Computed values

formula	space group	system	functional	lattice constant a [Å]	lattice constant c [Å]	mean distance from the doped site to its 4 nearest neighbours [Å]	change in volume per atom [%]
cupric oxide	P6<sub>3</sub>mc	B replacing Cu (site 3 of 3), 1 out of 18	PBE	3.139	15.69	1.498	-3.650